DFT results

Compound & Space group & System & Method & Cubic forces at classical thermal displacements percent of harmonic & Four phonon percent of heat carrying phonons scattering & Tunnelling percent of conductivity \\
\hline
ordered Hg$_{0.25}$Cd$_{0.75}$S & P$\bar{4}$3m & at 300 K & r2SCAN+rVV10 & 24 & 42 & 6 \\
Cr$_{3}$CoY$_{4}$O$_{12}$ & P$\bar{1}$ & at 600 K & r2SCAN+U & 19 & 9 & 13 \\